Computed values

r2SCAN+rVV10 gives an isolated slab with 5 metal-atom layers built from bulk ferroelectric Pca21 Hf<sub>0.5</sub>Zr<sub>0.5</sub>O<sub>2</sub> in the (111) orientation (alternating hafnium and zirconium planes, polar direction c, 1 by 2 cell of area 91 Å² in which the positive face gains 3 F⁻ and the negative face has 3 O replaced by F) (remark: not checked against measurements; includes the effect of the field from its faces' net charge) a surface excess stress per side of the slab, parallel to the 7.14 Å cell axis (negative if compressive) of 4.95 N/m, a half the slab's total excess 2D stress perpendicular to the 7.14 Å lattice vector (tensile positive) of 3.49 N/m and a magnitude of the shear component of the excess stress per face along the 7.14 Å axis of 0.27 N/m.